DFT results

HSE06 ΔSCF on r²SCAN geometries predicts that N replacing O (N_O) in cuprite (Cu2O) (charge -1, atom: Cu with 1 N at 1.81 Å and 1 O at 1.87 Å, 1.8 Å from the defect) (remark: such values missed their lab check, which had only other elements) has a binding-energy shift of the Cu 2p photoemission peak from its position in the defect-free material of -0.78 eV.